Simulation summary

When InAu3 in Pmmn is calculated with r²SCAN, the bulk modulus is 126 GPa. We ran PBE on LiAlH4 in I41/a and found that its formation energy is -0.1 eV/atom. Experiment gives LiAlH4 (P21/c) a formation enthalpy of -117 kJ/mol (298 K).